{"formula": "Ca2IrInN (calcium iridium indium nitride)", "sg": "P4/mmm", "xc": "DFT-r2SCAN", "E_form [eV atom⁻¹]": -0.7}
{"formula": "AgAu2Zn2 intermetallic", "sg": "P4/mbm", "xc": "DFT-r2SCAN", "E_form [eV atom⁻¹]": -0.2}
{"formula": "RaFe2F7 (radium iron fluoride)", "sg": "P-1", "xc": "r2SCAN+U", "E_form [eV atom⁻¹]": -3.1}
{"formula": "Au3InGa2 intermetallic", "sg": "P21/m", "xc": "DFT-r2SCAN", "E_form [eV atom⁻¹]": -0.2}
{"formula": "Fe2Co2Al7", "sg": "C2/m", "xc": "DFT-r2SCAN", "E_form [eV atom⁻¹]": -0.3}
{"formula": "Sc2AuGa2 intermetallic", "sg": "P4/mbm", "xc": "DFT-r2SCAN", "E_form [eV atom⁻¹]": -0.8}
{"formula": "Ba2YF7 (barium yttrium fluoride)", "sg": "Pnma", "xc": "DFT-r2SCAN", "E_form [eV atom⁻¹]": -4.2}
{"formula": "LaMg2Ni intermetallic", "sg": "Cmcm", "xc": "DFT-r2SCAN", "E_form [eV atom⁻¹]": -0.2}
{"formula": "KTl2TbBr6 (potassium thallium terbium bromide)", "sg": "R3", "xc": "r2SCAN+rVV10", "E_form [eV atom⁻¹]": -1.6}
{"formula": "YScUO6 (yttrium scandium uranium oxide)", "sg": "P-31c", "xc": "DFT-r2SCAN", "E_form [eV atom⁻¹]": -3.6}
{"formula": "Mg3Rh2Ga9 intermetallic", "sg": "Immm", "xc": "DFT-r2SCAN", "E_form [eV atom⁻¹]": -0.3}
{"formula": "Sr4Ti3IrO12 (strontium titanium iridium oxide)", "sg": "P4/m", "xc": "DFT-r2SCAN", "E_form [eV atom⁻¹]": -3.1}
{"formula": "Ce2CmO6", "sg": "P-3m1", "xc": "DFT-r2SCAN", "E_form [eV atom⁻¹]": -3.5}
{"formula": "MgCd3O4 (magnesium cadmium oxide)", "sg": "Pmmm", "xc": "DFT-r2SCAN", "E_form [eV atom⁻¹]": -1.6}
{"formula": "Nd7NiBr12 (neodymium nickel bromide)", "sg": "R-3", "xc": "r2SCAN+rVV10", "E_form [eV atom⁻¹]": -1.8}
{"formula": "HfTa2", "sg": "P63/mmc", "xc": "DFT-r2SCAN", "E_form [eV atom⁻¹]": 0.1}